Simulation summary

At the one-shot HSE06 on r2SCAN+rVV10 orbitals and geometries level, a substrate-free film of 16 cation planes cut parallel to (110) from a halite-type AlN crystal (Fm-3m) (clean surface) (remark: not checked against measurements; the k-mesh can miss a band edge) shows an ionisation energy (mean of both faces) of 5.39 eV, an electron affinity (mean of both faces) of 2.96 eV and a theoretical band gap (counting any surface states) of 2.44 eV. According to one-shot HSE06 on r2SCAN+rVV10 orbitals and geometries, an unsupported (011) nanosheet comprising 6 cationic layers of orthorhombic Pca21-ZrO2 (polar axis [001], coverage of 3 H2O per 38 Å² on each face, with 1 H⁺ per 38 Å² shifted from the positive face to the negative face) (remark: this method missed its lab check; sensitive to the arrangement of H; the k-mesh can miss a band edge) has an ionisation energy (from the bulk band edge, polarization's positive face) of 7.21 eV and an ionisation energy (from the bulk band edge, polarization's negative face) of 6.93 eV.